DFT results

Within HSE06, a neutral C vacancy in NbV2C2 [R-3m] (35-atom cell) is found to have a D(E) averaged from about 0.4 eV below to about 0.4 eV above E$_{F}$ of 0.342 states/eV per atom.